Simulation summary

HSE06 on r²SCAN geometries predicts that interstitial N at the core of the 90° Shockley partial dislocation with C core atoms in silicon carbide (SiC) [F$\bar{4}$3m] (Burgers vector 1/6⟨112⟩, line along ⟨110⟩, glide plane (111), core structure: glide set, with the double-period reconstruction, one defect per 12.3 Å of line) (remark: not checked against measurements) has a most stable charge state (at the core, Fermi level at mid-gap) of 0.00 e, a most stable charge state (in the bulk, Fermi level at mid-gap) of 1 e, a transition level above the bulk valence band (+1/0, at the core) of 0.95 eV, a transition level above the bulk valence band (+3/+1, in the bulk) of 0.87 eV, a transition level above the bulk valence band (+1/0, in the bulk) of 1.12 eV and a transition level above the bulk valence band (0/-1, in the bulk) of 2.20 eV.
detailed balance with unit sticking on RPBE//rev-vdW-DF2 gives the PtI$_2$ adsorbate on Pt(111) (remark: the same calculation in rev-vdW-DF2 missed its lab check on binding energies) a log10 of the desorption rate constant in s⁻¹ (200 °C) of -10.7, a log10 of the desorption rate constant in s⁻¹ (300 °C) of -5.9 and a log10 of the desorption rate constant in s⁻¹ (400 °C) of -2.5.